Computed values

CuAl2 [I4/mcm, tetragonal], free-standing [100] NW (diameter 0.8 nm), 21 atoms per unit cell, composition Al14Cu7 / RPBE on rescaled r2SCAN geometries (remark: not checked against measurements) / excess energy over the bulk crystal (0 K): 0.523 eV/atom / excess energy per nominal surface area (0 K): 1.12 J/m²
W [Im-3m, cubic], free-standing [100] NW (diameter 0.62 nm), 6-atom repeat unit / PBEsol on rescaled r2SCAN geometries (remark: not checked against measurements) / excess energy over the bulk crystal (0 K): 2.395 eV/atom / excess energy per nominal surface area (0 K): 3.76 J/m²
TiSi2 [Fddd, orthorhombic], free-standing [010] NW (diameter 0.44 nm), a < b < c setting, 9 atoms per wire unit cell, composition Ti3Si6 / RPBE on rescaled r2SCAN geometries (remark: not checked against measurements; partly reconstructed from the ideal cut) / excess energy over the bulk crystal (0 K): 1.258 eV/atom / excess energy per nominal surface area (0 K): 1.56 J/m²
Al [Fm-3m, cubic], freestanding 3.91 nm (111) film, 17 monolayers / PBEsol on rescaled r2SCAN geometries (remark: not checked against measurements) / excess energy over the bulk crystal (0 K): 0.049 eV/atom / excess energy per nominal surface area (0 K): 0.96 J/m²
CoAl [Pm-3m, cubic], freestanding 1.8 nm (110) film, 9 monolayers / r2SCAN on rescaled PBEsol geometries (remark: not checked against measurements) / excess energy over the bulk crystal (0 K): 0.190 eV/atom / excess energy per nominal surface area (0 K): 2.43 J/m²
NiAl [Pm-3m], free-standing 4.05 nm thick (110) film, 20 atomic layers / PBEsol on rescaled r2SCAN geometries (remark: not checked against measurements) / excess energy over the bulk crystal (0 K): 0.065 eV/atom / excess energy per nominal surface area (0 K): 1.81 J/m²
Ag [Fm-3m, cubic], freestanding 0.44 nm (110) film, 3 monolayers / PBEsol on rescaled r2SCAN geometries (remark: not checked against measurements) / excess energy over the bulk crystal (0 K): 0.576 eV/atom / excess energy per nominal surface area (0 K): 1.19 J/m²
WC [P-6m2, hexagonal], freestanding 2.41 nm (0001) film, 17-layer slab, W-terminated on both sides / r2SCAN (remark: not checked against measurements) / excess energy over the bulk crystal (0 K, surplus atoms referred to W metal): 0.192 eV/atom / excess energy per nominal surface area (0 K, surplus atoms referred to W metal): 3.54 J/m²
IrAl [Pm-3m, cubic], free-standing [100] NW (diameter 1.85 nm), 60 atoms per unit cell, composition Al30Ir30 / r2SCAN (remark: not checked against measurements) / excess energy over the bulk crystal (0 K): 0.449 eV/atom / excess energy per nominal surface area (0 K): 2.48 J/m²
Ta [Im-3m, cubic], freestanding 0.48 nm (111) film, 5 monolayers / RPBE on rescaled r2SCAN geometries (remark: not checked against measurements) / excess energy over the bulk crystal (0 K): 1.243 eV/atom / excess energy per nominal surface area (0 K): 2.58 J/m²
TaN [P-6m2, hexagonal], free-standing [2-1-10] NW (diameter 0.61 nm), 8 atoms per unit cell, composition Ta4N4 / RPBE on rescaled r2SCAN geometries (remark: not checked against measurements) / excess energy over the bulk crystal (0 K): 1.180 eV/atom / excess energy per nominal surface area (0 K): 2.64 J/m²
RhSi [P213, cubic], free-standing [110] NW (diameter 0.59 nm), 14 atoms per unit cell, composition Rh7Si7 / PBEsol on rescaled r2SCAN geometries (remark: not checked against measurements) / excess energy over the bulk crystal (0 K): 1.264 eV/atom / excess energy per nominal surface area (0 K): 2.33 J/m²
Ru [P63/mmc, hexagonal], free-standing [0001] NW (diameter 0.99 nm), 24-atom repeat unit / PBEsol on rescaled r2SCAN geometries (remark: not checked against measurements) / excess energy over the bulk crystal (0 K): 1.302 eV/atom / excess energy per nominal surface area (0 K): 3.84 J/m²
Ir [Fm-3m], free-standing 4 nm thick (111) film, 18 atomic layers / RPBE on rescaled r2SCAN geometries (remark: not checked against measurements) / excess energy over the bulk crystal (0 K): 0.095 eV/atom / excess energy per nominal surface area (0 K): 2.09 J/m²
TiN [Fm-3m, cubic], free-standing [110] NW (diameter 1.21 nm), 36 atoms per unit cell, composition Ti18N18 / PBEsol on rescaled r2SCAN geometries (remark: not checked against measurements) / excess energy over the bulk crystal (0 K): 0.557 eV/atom / excess energy per nominal surface area (0 K): 2.87 J/m²
MoP [P-6m2, hexagonal], freestanding 1.78 nm (11-20) film, 11 monolayers / r2SCAN (remark: not checked against measurements; magnetic here, unlike the bulk, perhaps spuriously) / excess energy over the bulk crystal (0 K): 0.260 eV/atom / excess energy per nominal surface area (0 K): 2.57 J/m²
PtAl [P213, cubic], freestanding 1.69 nm (111) film, asymmetric slab of 24 atomic layers, Pt-terminated top surface cut 0.87 Å above the next Al layer / RPBE on rescaled r2SCAN geometries (remark: not checked against measurements) / excess energy over the bulk crystal (0 K): 0.183 eV/atom / excess energy per nominal surface area (0 K): 1.67 J/m²
NbP [I41md], free-standing 1.21 nm diameter [100] nanowire, 24 atoms per repeat, as Nb12P12 / r2SCAN (remark: not checked against measurements; magnetic here, unlike the bulk, perhaps spuriously) / excess energy over the bulk crystal (0 K): 0.795 eV/atom / excess energy per nominal surface area (0 K): 2.40 J/m²
Os [P63/mmc], free-standing 3.02 nm thick (0001) film, 14 atomic layers / RPBE on rescaled r2SCAN geometries (remark: not checked against measurements) / excess energy over the bulk crystal (0 K): 0.163 eV/atom / excess energy per nominal surface area (0 K): 2.76 J/m²
CoSi [P213, cubic], free-standing [110] NW (diameter 1 nm), 46 atoms per unit cell, composition Co23Si23 / PBEsol on rescaled r2SCAN geometries (remark: not checked against measurements) / excess energy over the bulk crystal (0 K): 0.708 eV/atom / excess energy per nominal surface area (0 K): 2.68 J/m²
Rh [Fm-3m], free-standing 0.4 nm thick (110) film, 3 atomic layers / RPBE on rescaled r2SCAN geometries (remark: not checked against measurements) / excess energy over the bulk crystal (0 K): 0.908 eV/atom / excess energy per nominal surface area (0 K): 2.08 J/m²
RhAl [Pm-3m], free-standing 2.95 nm thick (110) film, 14 atomic layers / RPBE on rescaled r2SCAN geometries (remark: not checked against measurements) / excess energy over the bulk crystal (0 K): 0.092 eV/atom / excess energy per nominal surface area (0 K): 1.59 J/m²
Mo [Im-3m, cubic], free-standing [100] NW (diameter 1.69 nm), 45-atom repeat unit / PBEsol on rescaled r2SCAN geometries (remark: not checked against measurements) / excess energy over the bulk crystal (0 K): 0.776 eV/atom / excess energy per nominal surface area (0 K): 3.40 J/m²
Al3Sc [Pm-3m, cubic], freestanding 1.3 nm (110) film, 9-layer slab, Al-terminated on both sides / RPBE on rescaled r2SCAN geometries (remark: not checked against measurements) / excess energy over the bulk crystal (0 K, surplus atoms referred to Al metal): 0.191 eV/atom / excess energy per nominal surface area (0 K, surplus atoms referred to Al metal): 1.14 J/m²